DFT results

NbPTe3Se (space group No. 3)
functional: r²SCAN+rVV10
E_f: -0.38 eV atom⁻¹

MgCr3Te6 (space group No. 162)
functional: r²SCAN
E_f: -0.46 eV atom⁻¹

TeO3 (space group Pm-3m)
functional: r²SCAN+rVV10
E_f: -0.80 eV atom⁻¹
experimental value: TeO3 (R-3c): formation enthalpy = -348 kJ/mol (298 K)

CSb3 (space group C2/m)
functional: r²SCAN+rVV10
E_f: 0.14 eV atom⁻¹

KMn4GaSe2 (space group No. 123)
functional: r²SCAN
E_f: -0.67 eV atom⁻¹

SrCeBiAuO6 (space group No. 6)
functional: GGA-PBEsol
E_f: -2.01 eV atom⁻¹

Na2Mn3SiO6 (space group No. 162)
functional: r²SCAN+U
E_f: -2.10 eV atom⁻¹

LaMnHfO5 (space group No. 55)
functional: r²SCAN+U
E_f: -3.28 eV atom⁻¹

TaTcO4 (space group No. 109)
functional: r²SCAN
E_f: -2.40 eV atom⁻¹

Nb5S8 (space group No. 149)
functional: r²SCAN+rVV10
E_f: -1.33 eV atom⁻¹

SrYSnSb3 (space group P-3m1)
functional: r²SCAN
E_f: -0.85 eV atom⁻¹

Ga2Te (space group No. 129)
functional: r²SCAN+rVV10
E_f: -0.05 eV atom⁻¹

TiNbSn2 (space group No. 6), NM calculation
functional: r²SCAN
E_f: -0.24 eV atom⁻¹

Cu2O(NO3)F (space group No. 43)
functional: r²SCAN+rVV10
E_f: -0.69 eV atom⁻¹

V2Ni3Si (space group No. 194)
functional: r²SCAN
E_f: -0.43 eV atom⁻¹

NbV2O6 (space group P-1)
functional: r²SCAN+U
E_f: -2.70 eV atom⁻¹

Pb3Mg2O8 (space group No. 12)
functional: HSEsol
E_f: -1.31 eV atom⁻¹

TaSn (space group I41/amd)
functional: r²SCAN
E_f: 0.27 eV atom⁻¹

Co12Pt4N3 (space group I4/mmm)
functional: r²SCAN
E_f: -0.03 eV atom⁻¹

K9Co7O16 (space group No. 3)
functional: HSE
E_f: -1.36 eV atom⁻¹

BaYNiO4 (space group No. 129)
functional: r²SCAN+U
E_f: -2.60 eV atom⁻¹

Ge2Sb2Se7 (space group No. 59)
functional: r²SCAN+rVV10
E_f: -0.28 eV atom⁻¹

Ca3NbO5 (space group No. 14)
functional: r²SCAN
E_f: -3.09 eV atom⁻¹

U2TiC2 (space group No. 64)
functional: r²SCAN
E_f: -0.47 eV atom⁻¹